Computed values

- HgF2 in Fm-3m, Zn substituting for Hg, 1 in 16: r2SCAN a 5.537 Å, average of the 8 shortest interatomic distances from the doping site 2.313 Å, change in average atomic volume -0.528 %